Computed values

When CuSb₂Xe₂F₁₆ (P2₁/c) is calculated with r2SCAN+U+rVV10, the field gradient Vzz (Cu) is 27.3 ×10²¹ V/m², the field gradient's asymmetry (Cu) is 0.49, the quadrupole coupling size (Cu) is 145 MHz, the highest NQR line (Cu) is 75.3 MHz, the field gradient Vzz (Sb) is -5.54 ×10²¹ V/m² and the field gradient's asymmetry (Sb) is 0.66.
We ran r2SCAN on MgV₂O₆ (C2/m) and found that its electrons per atom (filled shells, V 3d) is 2.9, its band centre from the valence band top (filled shells, V 3d) is -3.17 eV, its electrons per atom (filled shells, O 2p) is 4.8 and its band centre from the valence band top (filled shells, O 2p) is -2.18 eV.